{"compound": "Rh1 Te3", "space_group": "C2/m, no. 12", "method": "r2SCAN+D4", "majority-minus-minority spin polarisation of the current [%]": 0.0, "√⟨v_F²⟩ [10⁵ m/s]": 4.73, "lowest Drude plasma frequency in any crystal direction [eV]": 1.40, "largest principal value of ω_p [eV]": 3.37, "ρλ product [10⁻¹⁶ Ω m²]": 34.0, "product of bulk resistivity and mean free path along the most favourable axis [10⁻¹⁶ Ω m²]": 23.5}
{"compound": "CrB-type NbB", "space_group": "Cmcm", "method": "r2SCAN+rVV10", "majority-minus-minority spin polarisation of the current [%]": 0.0, "√⟨v_F²⟩ [10⁵ m/s]": 6.87, "lowest Drude plasma frequency in any crystal direction [eV]": 4.22, "ρλ product [10⁻¹⁶ Ω m²]": 14.3, "product of bulk resistivity and mean free path along the most favourable axis [10⁻¹⁶ Ω m²]": 12.6, "ρλ along the worst axis [10⁻¹⁶ Ω m²]": 19.0}
{"compound": "ScNb2C2", "space_group": "R-3m", "method": "DFT-r2SCAN", "majority-minus-minority spin polarisation of the current [%]": 0.0, "lowest Drude plasma frequency in any crystal direction [eV]": 2.41, "ω_p (maximum over directions) [eV]": 4.24, "average ρλ product [10⁻¹⁶ Ω m²]": 14.5, "product of bulk resistivity and mean free path along the most favourable axis [10⁻¹⁶ Ω m²]": 11.5, "ρλ along the worst axis [10⁻¹⁶ Ω m²]": 30.4}
{"compound": "eta-TiNi₃", "space_group": "P6₃/mmc, no. 194", "method": "DFT-r2SCAN", "majority-minus-minority spin polarisation of the current [%]": 0.0, "lowest Drude plasma frequency in any crystal direction [eV]": 1.87, "ω_p (maximum over directions) [eV]": 2.21, "ρλ product [10⁻¹⁶ Ω m²]": 48.0, "product of bulk resistivity and mean free path along the most favourable axis [10⁻¹⁶ Ω m²]": 33.2, "ρλ along the worst axis [10⁻¹⁶ Ω m²]": 61.9}
{"compound": "Hg1 Pt5 Se1", "space_group": "P4/mmm, no. 123", "method": "r2SCAN+rVV10", "majority-minus-minority spin polarisation of the current [%]": 0.0, "√⟨v_F²⟩ [10⁵ m/s]": 4.44, "lowest Drude plasma frequency in any crystal direction [eV]": 3.38, "ρλ product [10⁻¹⁶ Ω m²]": 20.5, "product of bulk resistivity and mean free path along the most favourable axis [10⁻¹⁶ Ω m²]": 20.1, "ρλ along the worst axis [10⁻¹⁶ Ω m²]": 20.7}
{"compound": "Y2MgSi2", "space_group": "P4/mbm", "method": "DFT-r2SCAN", "majority-minus-minority spin polarisation of the current [%]": 0.0, "lowest Drude plasma frequency in any crystal direction [eV]": 2.37, "ω_p (maximum over directions) [eV]": 3.26, "ρλ product [10⁻¹⁶ Ω m²]": 33.1, "product of bulk resistivity and mean free path along the most favourable axis [10⁻¹⁶ Ω m²]": 21.7, "ρλ along the worst axis [10⁻¹⁶ Ω m²]": 45.1}
{"compound": "V2FeH2", "space_group": "I4/mmm", "method": "DFT-r2SCAN", "majority-minus-minority spin polarisation of the current [%]": 0.0, "lowest Drude plasma frequency in any crystal direction [eV]": 1.04, "ω_p (maximum over directions) [eV]": 2.94, "ρλ product [10⁻¹⁶ Ω m²]": 19.6, "product of bulk resistivity and mean free path along the most favourable axis [10⁻¹⁶ Ω m²]": 13.9, "ρλ along the worst axis [10⁻¹⁶ Ω m²]": 102.1}
{"compound": "S1 Se1 Ta1", "space_group": "P3m1, no. 156", "method": "r2SCAN+D4", "majority-minus-minority spin polarisation of the current [%]": 0.0, "√⟨v_F²⟩ [10⁵ m/s]": 5.56, "lowest Drude plasma frequency in any crystal direction [eV]": 1.78, "ω_p (maximum over directions) [eV]": 5.35, "ρλ product [10⁻¹⁶ Ω m²]": 14.3, "product of bulk resistivity and mean free path along the most favourable axis [10⁻¹⁶ Ω m²]": 10.2}